Simulation summary

YPt2Cu2 (I4/mmm), neutral Cu interstitial, 25-atom cell, from the pure elements by vdW-DF-C09 (remark: doubtful: it includes the strain energy of another functional's geometry) → energy of formation 0.42 eV
Y6InTe5 (C2/m), neutral yttrium vacancy (VY) (site 1 of 2), 36-atom supercell, referenced to the pure elements by HSE (remark: doubtful: it includes the strain energy of another functional's geometry) → energy of formation 1.23 eV